Calculated properties

According to r²SCAN with a full core hole, an O atom (neighbours Ga at 1.91 Å (which has 4 O), In at 2.17 Å (6 O), In at 2.20 Å (5 O), In at 2.27 Å (6 O)) in non-crystalline InGaZnO4 formed by cooling at 270 kelvin per picosecond (defect-free, quenched sample 6, 1 eV broadening, energy scale calibrated to ZnO's measured peak) (remark: such values missed their lab check; a learned potential made the glass) has an oxygen K-edge photoabsorption onset (defined by σ reaching 0.25 Mb) of 532.02 eV, a center of gravity of the O K-edge absorption from 528 to 548 eV of 538.47 eV, an energy position of peak 1 of 4 in the O K-edge X-ray absorption near-edge structure of 533.8 eV, a position of the 2nd of 4 oxygen K-edge absorption peaks of 536.7 eV, an E_peak (O K-edge absorption, peak 3 of 4) of 538.7 eV and a X-ray absorption peak energy Ep (O K edge, 4th of 4 peaks) of 540.8 eV. According to LAK with a full core hole on r²SCAN geometries, an O atom (neighbours Ga at 1.87 Å (which has 4 O), In at 2.11 Å (5 O), In at 2.19 Å (6 O); 2.53 Å from the defect) at an O vacancy (charge +2; the missing O was bonded to 3 Ga; nearest metals Ga at 1.9 Å, Ga at 2.2 Å, Ga at 2.6 Å, In at 2.8 Å and Ga at 3.1 Å) in amorphous In-Ga-O with In:Ga = 1:2 (1 eV broadening, energy scale calibrated to ZnO's measured peak) (remark: such values missed their lab check; a learned potential made the glass; includes a lasting rearrangement of the glass) has an oxygen K-edge photoabsorption onset (defined by σ reaching 0.25 Mb) of 531.92 eV, a center of gravity of the O K-edge absorption from 528 to 548 eV of 538.03 eV, an energy position of peak 1 of 4 in the O K-edge X-ray absorption near-edge structure of 533.0 eV, a position of the 2nd of 4 oxygen K-edge absorption peaks of 534.5 eV, an E_peak (O K-edge absorption, peak 3 of 4) of 536.1 eV and a X-ray absorption peak energy Ep (O K edge, 4th of 4 peaks) of 544.7 eV. According to LAK with a full core hole on r²SCAN geometries, an O atom (neighbours Ga at 1.89 Å (which has 5 O), Zn at 1.96 Å (4 O), In at 2.07 Å (5 O)) in a-InGaZnO (In:Ga:Zn = 1:4:1) (defect-free, quenched sample 3, 1 eV broadening, energy scale calibrated to ZnO's measured peak) (remark: such values missed their lab check; a learned potential made the glass) has an oxygen K-edge photoabsorption onset (defined by σ reaching 0.25 Mb) of 531.50 eV, a center of gravity of the O K-edge absorption from 528 to 548 eV of 538.74 eV, an energy position of peak 1 of 3 in the O K-edge X-ray absorption near-edge structure of 533.9 eV, a position of the 2nd of 3 oxygen K-edge absorption peaks of 538.8 eV and an E_peak (O K-edge absorption, peak 3 of 3) of 543.8 eV. At the LAK with a full core hole on r²SCAN geometries level, an O atom (of a hydroxyl; neighbours Zn at 2.09 Å (which has 4 O), In at 2.16 Å (6 O), In at 2.32 Å (5 O); H at 0.995 Å; 1.0 Å from the defect) at interstitial H (charge +1; as a hydroxyl; nearest metals Zn at 2.5 Å, Zn at 2.5 Å, In at 2.7 Å, In at 2.7 Å and In at 2.7 Å) in a-InGaZnO (In:Ga:Zn = 1:1:2) (1 eV broadening, energy scale calibrated to ZnO's measured peak) (remark: such values missed their lab check; a learned potential made the glass; includes a lasting rearrangement of the glass) shows an oxygen K-edge photoabsorption onset (defined by σ reaching 0.25 Mb) of 533.32 eV, a center of gravity of the O K-edge absorption from 528 to 548 eV of 539.19 eV and a photon energy at the only peak of the oxygen K-edge X-ray absorption spectrum of 538.5 eV. At the r²SCAN with a full core hole level, an O atom (neighbours Ga at 1.87 Å (which has 4 O), Zn at 1.91 Å (3 O), In at 2.18 Å (5 O), In at 2.48 Å (6 O); 2.47 Å from the defect) at an O vacancy (charge +2; the missing O was bonded to 2 In, 1 Ga and 1 Zn; nearest metals In at 2.3 Å, In at 2.3 Å, Ga at 2.3 Å, Zn at 2.4 Å and Ga at 3.6 Å) in a-InGaZnO (In:Ga:Zn = 3:2:1) (1 eV broadening, energy scale calibrated to ZnO's measured peak) (remark: such values missed their lab check; a learned potential made the glass; includes a lasting rearrangement of the glass) shows an oxygen K-edge photoabsorption onset (defined by σ reaching 0.25 Mb) of 532.62 eV, a center of gravity of the O K-edge absorption from 528 to 548 eV of 538.36 eV, an energy position of peak 1 of 2 in the O K-edge X-ray absorption near-edge structure of 534.7 eV and a position of the 2nd of 2 oxygen K-edge absorption peaks of 538.4 eV. At the r²SCAN with a full core hole level, an O atom (neighbours In at 2.01 Å (which has 4 O), Zn at 2.01 Å (4 O), Zn at 2.12 Å (4 O), Zn at 2.27 Å (4 O); 2.29 Å from the defect) at an O vacancy (charge 0; the missing O was bonded to 1 In and 3 Zn; nearest metals Zn at 1.7 Å, Zn at 1.9 Å, Zn at 2.0 Å, In at 2.6 Å and Zn at 3.1 Å) in amorphous In-Zn oxide (In:Zn = 1:5) (1 eV broadening, energy scale calibrated to ZnO's measured peak) (remark: such values missed their lab check; a learned potential made the glass; it may ionize in a larger cell) shows an oxygen K-edge photoabsorption onset (defined by σ reaching 0.25 Mb) of 530.61 eV, a center of gravity of the O K-edge absorption from 528 to 548 eV of 538.23 eV, an energy position of peak 1 of 4 in the O K-edge X-ray absorption near-edge structure of 531.4 eV, a position of the 2nd of 4 oxygen K-edge absorption peaks of 534.2 eV, an E_peak (O K-edge absorption, peak 3 of 4) of 537.2 eV and a X-ray absorption peak energy Ep (O K edge, 4th of 4 peaks) of 540.6 eV. According to LAK with a full core hole on r²SCAN geometries, an O atom (neighbours Ga at 1.98 Å (which has 5 O), In at 2.11 Å (6 O), In at 2.16 Å (6 O), In at 2.19 Å (6 O)) in amorphous In-Ga-O with In:Ga = 2:1 (defect-free, quenched sample 5, 1 eV broadening, energy scale calibrated to ZnO's measured peak) (remark: such values missed their lab check; a learned potential made the glass) has an oxygen K-edge photoabsorption onset (defined by σ reaching 0.25 Mb) of 532.33 eV, a center of gravity of the O K-edge absorption from 528 to 548 eV of 538.52 eV, an energy position of peak 1 of 3 in the O K-edge X-ray absorption near-edge structure of 534.2 eV, a position of the 2nd of 3 oxygen K-edge absorption peaks of 538.3 eV and an E_peak (O K-edge absorption, peak 3 of 3) of 540.3 eV. At the LAK with a full core hole on r²SCAN geometries level, an O atom (neighbours Ga at 1.81 Å (which has 4 O), Ga at 1.87 Å (5 O), In at 2.20 Å (6 O)) in amorphous In-Ga oxide (In:Ga = 3:1) (defect-free, quenched sample 5, 1 eV broadening, energy scale calibrated to ZnO's measured peak) (remark: such values missed their lab check; a learned potential made the glass) shows an oxygen K-edge photoabsorption onset (defined by σ reaching 0.25 Mb) of 532.10 eV, a center of gravity of the O K-edge absorption from 528 to 548 eV of 538.93 eV, an energy position of peak 1 of 3 in the O K-edge X-ray absorption near-edge structure of 534.3 eV, a position of the 2nd of 3 oxygen K-edge absorption peaks of 537.5 eV and an E_peak (O K-edge absorption, peak 3 of 3) of 541.4 eV. At the r²SCAN with a full core hole level, an O atom (of a hydroxyl; neighbours Ga at 1.88 Å (which has 4 O), In at 2.22 Å (5 O); H at 0.978 Å; 0.98 Å from the defect) at interstitial H (charge +1; as a hydroxyl; nearest metals Ga at 2.3 Å, Zn at 2.5 Å, In at 2.6 Å, Ga at 3.0 Å and In at 3.2 Å) in a-InGaZnO (In:Ga:Zn = 2:3:1) (1 eV broadening, energy scale calibrated to ZnO's measured peak) (remark: such values missed their lab check; a learned potential made the glass) shows an oxygen K-edge photoabsorption onset (defined by σ reaching 0.25 Mb) of 533.71 eV, a center of gravity of the O K-edge absorption from 528 to 548 eV of 539.14 eV, an energy position of peak 1 of 2 in the O K-edge X-ray absorption near-edge structure of 536.7 eV and a position of the 2nd of 2 oxygen K-edge absorption peaks of 546.0 eV. According to LAK with a full core hole on r²SCAN geometries, an O atom (neighbours Ga at 1.92 Å (which has 4 O), Zn at 1.99 Å (4 O), Zn at 2.00 Å (4 O), Zn at 2.01 Å (4 O)) in amorphous Ga-Zn-O with Ga:Zn = 1:2 (defect-free, quenched sample 7, 1 eV broadening, energy scale calibrated to ZnO's measured peak) (remark: such values missed their lab check; a learned potential made the glass) has an oxygen K-edge photoabsorption onset (defined by σ reaching 0.25 Mb) of 532.40 eV, a center of gravity of the O K-edge absorption from 528 to 548 eV of 538.80 eV, an energy position of peak 1 of 4 in the O K-edge X-ray absorption near-edge structure of 534.4 eV, a position of the 2nd of 4 oxygen K-edge absorption peaks of 537.1 eV, an E_peak (O K-edge absorption, peak 3 of 4) of 540.7 eV and a X-ray absorption peak energy Ep (O K edge, 4th of 4 peaks) of 546.3 eV. According to r²SCAN with half a core hole, an O atom (neighbours Ga at 1.84 Å (which has 4 O), Ga at 1.84 Å (4 O), Ga at 1.96 Å (5 O); 2.37 Å from the defect) at an O vacancy (charge +2; the missing O was bonded to 3 Ga; nearest metals Ga at 2.1 Å, Ga at 2.3 Å, Ga at 2.7 Å, Ga at 2.7 Å and Ga at 3.8 Å) in amorphous In-Ga-O with In:Ga = 1:5 (1 eV broadening, energy scale calibrated to ZnO's measured peak) (remark: such values missed their lab check; a learned potential made the glass) has an oxygen K-edge photoabsorption onset (defined by σ reaching 0.25 Mb) of 532.65 eV, a center of gravity of the O K-edge absorption from 528 to 548 eV of 539.57 eV, an energy position of peak 1 of 2 in the O K-edge X-ray absorption near-edge structure of 535.7 eV and a position of the 2nd of 2 oxygen K-edge absorption peaks of 541.5 eV. At the r²SCAN with a full core hole level, an O atom (neighbours Ga at 1.90 Å (which has 4 O), Zn at 2.00 Å (4 O), Zn at 2.08 Å (4 O), In at 2.45 Å (6 O), Zn at 2.50 Å (5 O)) in a-InGaZnO (In:Ga:Zn = 2:1:3) (defect-free, quenched sample 4, 1 eV broadening, energy scale calibrated to ZnO's measured peak) (remark: such values missed their lab check; a learned potential made the glass) shows an oxygen K-edge photoabsorption onset (defined by σ reaching 0.25 Mb) of 532.40 eV, a center of gravity of the O K-edge absorption from 528 to 548 eV of 538.11 eV, an energy position of peak 1 of 2 in the O K-edge X-ray absorption near-edge structure of 534.8 eV and a position of the 2nd of 2 oxygen K-edge absorption peaks of 537.2 eV. According to r²SCAN with half a core hole, an O atom (neighbours In at 2.12 Å (which has 6 O), In at 2.13 Å (5 O), In at 2.17 Å (6 O), In at 2.17 Å (6 O)) in In2O3 in the amorphous state (defect-free, quenched sample 6, 1 eV broadening, energy scale calibrated to ZnO's measured peak) (remark: such values missed their lab check; a learned potential made the glass) has an oxygen K-edge photoabsorption onset (defined by σ reaching 0.25 Mb) of 531.89 eV, a center of gravity of the O K-edge absorption from 528 to 548 eV of 538.73 eV, an energy position of peak 1 of 3 in the O K-edge X-ray absorption near-edge structure of 533.6 eV, a position of the 2nd of 3 oxygen K-edge absorption peaks of 538.9 eV and an E_peak (O K-edge absorption, peak 3 of 3) of 540.8 eV. According to LAK with a full core hole on r²SCAN geometries, an O atom (of a hydroxyl; neighbours In at 2.25 Å (which has 5 O), In at 2.29 Å (6 O), In at 2.32 Å (6 O); H at 0.971 Å; 0.97 Å from the defect) at interstitial H (charge +1; as a hydroxyl; nearest metals Zn at 2.4 Å, In at 2.6 Å, Zn at 2.8 Å, In at 2.9 Å and In at 2.9 Å) in amorphous In-Zn-O with In:Zn = 2:1 (1 eV broadening, energy scale calibrated to ZnO's measured peak) (remark: such values missed their lab check; a learned potential made the glass) has an oxygen K-edge photoabsorption onset (defined by σ reaching 0.25 Mb) of 533.42 eV, a center of gravity of the O K-edge absorption from 528 to 548 eV of 539.15 eV, an energy position of peak 1 of 3 in the O K-edge X-ray absorption near-edge structure of 535.2 eV, a position of the 2nd of 3 oxygen K-edge absorption peaks of 538.2 eV and an E_peak (O K-edge absorption, peak 3 of 3) of 544.1 eV. At the r²SCAN with a full core hole level, an O atom (neighbours Ga at 1.83 Å (which has 4 O), Ga at 1.84 Å (5 O), Zn at 2.03 Å (5 O)) in amorphous Ga-Zn-O with Ga:Zn = 5:1 (defect-free, quenched sample 4, rearranged to a lower form, 1 eV broadening, energy scale calibrated to ZnO's measured peak) (remark: such values missed their lab check; a learned potential made the glass) shows an oxygen K-edge photoabsorption onset (defined by σ reaching 0.25 Mb) of 532.70 eV, a center of gravity of the O K-edge absorption from 528 to 548 eV of 538.67 eV, an energy position of peak 1 of 3 in the O K-edge X-ray absorption near-edge structure of 534.2 eV, a position of the 2nd of 3 oxygen K-edge absorption peaks of 536.8 eV and an E_peak (O K-edge absorption, peak 3 of 3) of 540.0 eV. According to r²SCAN with a full core hole, an O atom (neighbours Ga at 1.88 Å (which has 4 O), Zn at 1.96 Å (4 O), In at 2.09 Å (4 O)) in a-InGaZnO (In:Ga:Zn = 2:1:1) (defect-free, quenched sample 5, 1 eV broadening, energy scale calibrated to ZnO's measured peak) (remark: such values missed their lab check; a learned potential made the glass) has an oxygen K-edge photoabsorption onset (defined by σ reaching 0.25 Mb) of 531.72 eV, a center of gravity of the O K-edge absorption from 528 to 548 eV of 538.37 eV, an energy position of peak 1 of 2 in the O K-edge X-ray absorption near-edge structure of 534.9 eV and a position of the 2nd of 2 oxygen K-edge absorption peaks of 536.6 eV. At the LAK with a full core hole on r²SCAN geometries level, an O atom (neighbours Ga at 1.79 Å (which has 4 O), Zn at 1.90 Å (4 O), Ga at 1.96 Å (5 O)) in amorphous Ga-Zn-O with Ga:Zn = 2:1 (defect-free, quenched sample 1, 1 eV broadening, energy scale calibrated to ZnO's measured peak) (remark: such values missed their lab check; a learned potential made the glass) shows an oxygen K-edge photoabsorption onset (defined by σ reaching 0.25 Mb) of 532.27 eV, a center of gravity of the O K-edge absorption from 528 to 548 eV of 539.16 eV, an energy position of peak 1 of 4 in the O K-edge X-ray absorption near-edge structure of 533.9 eV, a position of the 2nd of 4 oxygen K-edge absorption peaks of 537.4 eV, an E_peak (O K-edge absorption, peak 3 of 4) of 539.3 eV and a X-ray absorption peak energy Ep (O K edge, 4th of 4 peaks) of 543.9 eV. According to r²SCAN with half a core hole, an O atom (neighbours Zn at 1.95 Å (which has 4 O), In at 2.06 Å (5 O), In at 2.13 Å (6 O)) in amorphous In-Zn oxide (In:Zn = 5:1) (defect-free, quenched sample 2, 1 eV broadening, energy scale calibrated to ZnO's measured peak) (remark: such values missed their lab check; a learned potential made the glass) has an oxygen K-edge photoabsorption onset (defined by σ reaching 0.25 Mb) of 530.95 eV, a center of gravity of the O K-edge absorption from 528 to 548 eV of 538.55 eV, an energy position of peak 1 of 4 in the O K-edge X-ray absorption near-edge structure of 532.4 eV, a position of the 2nd of 4 oxygen K-edge absorption peaks of 534.7 eV, an E_peak (O K-edge absorption, peak 3 of 4) of 538.2 eV and a X-ray absorption peak energy Ep (O K edge, 4th of 4 peaks) of 542.2 eV. At the LAK with a full core hole on r²SCAN geometries level, an O atom (neighbours Zn at 1.89 Å (which has 4 O), Zn at 1.90 Å (4 O), Zn at 1.91 Å (4 O)) in amorphous Ga-Zn-O with Ga:Zn = 1:1 (defect-free, quenched sample 3, 1 eV broadening, energy scale calibrated to ZnO's measured peak) (remark: such values missed their lab check; a learned potential made the glass) shows an oxygen K-edge photoabsorption onset (defined by σ reaching 0.25 Mb) of 531.59 eV, a center of gravity of the O K-edge absorption from 528 to 548 eV of 538.38 eV, an energy position of peak 1 of 4 in the O K-edge X-ray absorption near-edge structure of 533.2 eV, a position of the 2nd of 4 oxygen K-edge absorption peaks of 534.9 eV, an E_peak (O K-edge absorption, peak 3 of 4) of 540.1 eV and a X-ray absorption peak energy Ep (O K edge, 4th of 4 peaks) of 545.8 eV. At the r²SCAN with a full core hole level, an O atom (neighbours Zn at 1.97 Å (which has 5 O), Zn at 2.01 Å (4 O), Zn at 2.07 Å (4 O), In at 2.17 Å (6 O)) in amorphous In-Zn oxide (In:Zn = 1:3) (defect-free, quenched sample 7, 1 eV broadening, energy scale calibrated to ZnO's measured peak) (remark: such values missed their lab check; a learned potential made the glass) shows an oxygen K-edge photoabsorption onset (defined by σ reaching 0.25 Mb) of 531.60 eV, a center of gravity of the O K-edge absorption from 528 to 548 eV of 538.51 eV, an energy position of peak 1 of 3 in the O K-edge X-ray absorption near-edge structure of 533.6 eV, a position of the 2nd of 3 oxygen K-edge absorption peaks of 535.8 eV and an E_peak (O K-edge absorption, peak 3 of 3) of 539.7 eV. According to r²SCAN with half a core hole, an O atom (neighbours Ga at 1.84 Å (which has 4 O), Zn at 1.87 Å (3 O), Zn at 1.94 Å (4 O); 2.41 Å from the defect) at an O vacancy (charge +2; the missing O was bonded to 1 Ga and 3 Zn; nearest metals Zn at 2.1 Å, Zn at 2.2 Å, Zn at 2.3 Å, Ga at 2.4 Å and Zn at 3.5 Å) in amorphous Ga-Zn-O with Ga:Zn = 1:5 (1 eV broadening, energy scale calibrated to ZnO's measured peak) (remark: such values missed their lab check; a learned potential made the glass; includes a lasting rearrangement of the glass) has an oxygen K-edge photoabsorption onset (defined by σ reaching 0.25 Mb) of 531.84 eV, a center of gravity of the O K-edge absorption from 528 to 548 eV of 538.92 eV, an energy position of peak 1 of 2 in the O K-edge X-ray absorption near-edge structure of 536.4 eV and a position of the 2nd of 2 oxygen K-edge absorption peaks of 545.5 eV. At the LAK with a full core hole on r²SCAN geometries level, an O atom (neighbours Zn at 1.95 Å (which has 4 O), In at 2.05 Å (5 O), In at 2.06 Å (6 O)) in a-InGaZnO (In:Ga:Zn = 3:1:2) (defect-free, quenched sample 7, 1 eV broadening, energy scale calibrated to ZnO's measured peak) (remark: such values missed their lab check; a learned potential made the glass) shows an oxygen K-edge photoabsorption onset (defined by σ reaching 0.25 Mb) of 531.52 eV, a center of gravity of the O K-edge absorption from 528 to 548 eV of 538.32 eV, an energy position of peak 1 of 2 in the O K-edge X-ray absorption near-edge structure of 533.8 eV and a position of the 2nd of 2 oxygen K-edge absorption peaks of 536.4 eV. According to r²SCAN with a full core hole, an O atom (neighbours Zn at 1.97 Å (which has 4 O), Zn at 2.07 Å (5 O), In at 2.08 Å (5 O), In at 2.29 Å (5 O); 2.93 Å from the defect) at an O vacancy (charge 0; the missing O was bonded to 1 In and 3 Zn; nearest metals Zn at 1.7 Å, Zn at 1.8 Å, In at 2.2 Å, Zn at 2.7 Å and In at 3.0 Å) in amorphous In-Zn-O with In:Zn = 1:2 (1 eV broadening, energy scale calibrated to ZnO's measured peak) (remark: such values missed their lab check; a learned potential made the glass; it may ionize in a larger cell; includes a lasting rearrangement of the glass) has an oxygen K-edge photoabsorption onset (defined by σ reaching 0.25 Mb) of 530.90 eV, a center of gravity of the O K-edge absorption from 528 to 548 eV of 538.23 eV, an energy position of peak 1 of 2 in the O K-edge X-ray absorption near-edge structure of 532.2 eV and a position of the 2nd of 2 oxygen K-edge absorption peaks of 537.5 eV. At the r²SCAN with a full core hole level, an O atom (neighbours In at 2.09 Å (which has 5 O), Zn at 2.11 Å (5 O), In at 2.12 Å (5 O), In at 2.19 Å (6 O)) in amorphous In-Zn-O with In:Zn = 1:1 (defect-free, quenched sample 6, 1 eV broadening, energy scale calibrated to ZnO's measured peak) (remark: such values missed their lab check; a learned potential made the glass) shows an oxygen K-edge photoabsorption onset (defined by σ reaching 0.25 Mb) of 531.97 eV, a center of gravity of the O K-edge absorption from 528 to 548 eV of 538.34 eV, an energy position of peak 1 of 2 in the O K-edge X-ray absorption near-edge structure of 534.6 eV and a position of the 2nd of 2 oxygen K-edge absorption peaks of 539.6 eV.